DFT results

NaTaSO2 (space group P4/mmm), +2% biaxial strain in the (110) plane / r²SCAN / average electron effective mass 0.33 m_e
SiC (space group P-6m2), +2% uniaxial strain along [1-100], other dimensions held / LAK / average electron effective mass 0.45 m_e; vs experimental value: unstrained SiC (phase not stated): electron mass 0.6 m_e (mean value)
Ga₂Hg₂SSe₃ (space group P3m1) / SevenNet-0 (machine-learned potential) (remark: doubtful: it includes the strain energy of another functional's geometry) / ΔHf -0.10 eV atom⁻¹
KNaO₃V (space group C2/c) / PBE+U / average volume per atom 14.6 Å³/atom